First-principles data

porous OSG (SiCOH) with CH3/Si = 2/3 (Si27C18O45H54 cell), one HF molecule; PBE0-D3(BJ) on r2SCAN+rVV10 geometries (remark: not checked against measurements; the glass is a bond-switching model); E(host + gas) − E(host) − E(free gas) at the most stable site (median of 5 cells) -0.46 eV